First-principles data

Q: What does r²SCAN+rVV10 give for a 3-atom Ni cluster on α-cristobalite SiO2(101) with 2.4 OSiMe3 and 2.4 OH per nm² (remark: this method missed its lab check; reactions weren't searched for, so a lower one may exist)?
A: The energy of the configuration with broken surface bonds relative to the lowest-energy intact one is -0.19 eV.